Computed values

thermal Co(EtCp)2 + HCOOH ALD process for Co on the Co(0001) surface, doses: 10 Pa for 2 s then 100 Pa for 10 s, with 5 s purges; a mean-field microkinetic model on optB88-vdW//rev-vdW-DF2 (worse than guessing on published processes) (remark: this model missed its lab check; the model has no sink for the precursor's carbon, so any that stays limits growth; saturation is unsure, as dense layers rebuild the surface; self-limited growth); net Co loading per cycle at T = 400 °C 1.1 atoms/nm²
monoclinic HfO2 in No. 14, Sr-vacancy pair (SrHf–VO), 3-fold Hf-coordinated O site, mean distance 2.08 Å, total magnetic moment 0 μB for q = +2 and 1 μB for q = +1, metastable configuration for q = +1; HISS (remark: one charge is never the lowest (negative U); the host also self-traps holes; such values missed their lab check); free-to-bound emission linewidth at 0 K (hole capture in charge state +1) 0.54 eV